First-principles data

Compound	Symmetry	System	Functional	Remark	Total spin moment per cell [μB]	max. atomic spin moment ms [μB]
RbMnI3	P-1	Te substituting for I (4-fold site), 1 in 18	r2SCAN meta-GGA	-	1	4.487
In3Al5P8	R3m, rhombohedral	neutral interstitial Al (Al_i), supercell of 48 atoms	DFT-LDA	doubtful	0.001	0.000
BaWN3	P1, triclinic	O incorporated on the N sublattice (ON) (site 5 of 6), 1-in-18 replacement	AM05	-	1	0.386
geikielite (magnesium titanate)	-	Ga incorporated on the Ti sublattice (GaTi), 1-in-8 replacement	r²SCAN+rVV10	-	1	0.187
Cs2NpBr6	Fm-3m, cubic	Cl incorporated on the Br sublattice (ClBr), 1-in-24 replacement	HISS	not the ground state	12	2.938
Al2SnO5	Cmcm, orthorhombic	neutral Sn vacancy (VSn), supercell of 48 atoms	HSE06 hybrid DFT	doubtful: two programs disagree under PBEsol	4	0.829
RbNaHg2Br6	R-3, rhombohedral	Ga incorporated on the Hg sublattice (GaHg), 1-in-8 replacement	AM05	-	1	0.361
Cd7Se6Te	R3m, rhombohedral	Cu incorporated on the Cd sublattice (CuCd) (site 5 of 7), 1-in-21 replacement	BEEF-vdW	doubtful	0.400	0.080
CsRb2IrO4	I-4m2	N substituting for O, 1 in 16	r2SCAN meta-GGA	-	7	0.783
Sr6PdNi	P-31c	Li substituting for Pd, 1 in 4	r²SCAN+rVV10	doubtful: the moment doesn't fit the electron count, so bands are partly filled on this k-mesh	0.778	0.174
alpha-tellurium dioxide	-	Co incorporated on the Te sublattice (CoTe), 1-in-8 replacement	optPBE-vdW	-	3	1.959
Sr3AlO4F	I4/mcm, tetragonal	Ge incorporated on the Al sublattice (GeAl), 1-in-4 replacement	DFT (PBEsol)	doubtful: the moment doesn't fit the electron count, so bands are partly filled on this k-mesh	0.889	0.136
MgIn2O4	Imma	Cd substituting for In (6-fold site), 1 in 8	r2SCAN meta-GGA	-	1	0.195
Ti2WAgAl8	P4mm, tetragonal	Cd incorporated on the Al sublattice (CdAl) (next to 8 Al and 4 W), 1-in-16 replacement	MS0	doubtful: a missing or small moment may come from starting with too little spin, or none	0.001	0.000
Cs4HBr3	Cmmm, orthorhombic	neutral Br vacancy (VBr) (site 1 of 2), supercell of 32 atoms	DFT-LDA	-	1.001	0.009
ε-FeSi	P213	Zn substituting for Si, 1 in 16	DFT-LDA	doubtful: the moment doesn't fit the electron count, so bands are partly filled on this k-mesh	4.827	0.737